pseudomorphic Al0.25Ga0.75N on GaN(0001), Al atom (bonded to 3 N at 1.88 to 1.89 Å; 1.9 Å from the defect's centre; 1.0 Å into the Al0.25Ga0.75N from the interface at the N face (000-1) of GaN) at an N vacancy (charge 0; spin moment 1 μB; 0.9 Å into the GaN from the interface at the N face (000-1) of GaN) in a stack | PBEsol ΔSCF on HSE06 geometries (remark: atoms' shifts narrowly missed their lab check; one small model of the interface; the alloy is an ordered stand-in; the frozen core made Al's shifts 12% off in test molecules) | initial-state part of the Al 2p shift (relative to the mean line inside the Al0.25Ga0.75N without the defect) 0.71 eV
amorphous HfO2 film on amorphous Al2O3, Al atom (bonded to 3 O at 1.81 to 1.86 Å and 1 Hf at 2.99 Å; 1.6 Å from the defect's centre; 0.2 Å into the amorphous HfO2 from the interface) at an O vacancy (charge -1; spin moment 1 μB; 1.7 Å into the amorphous HfO2 from the interface) in a stack | PBEsol ΔSCF on HSE06 geometries (remark: atoms' shifts narrowly missed their lab check; one small model of the interface; includes a wider rearrangement of the stack; the frozen core made Al's shifts 12% off in test molecules) | initial-state part of the Al 2p shift (relative to the same atom without the defect) -0.94 eV | final-state (screening) part of the Al 2p shift (relative to the same atom without the defect) -0.72 eV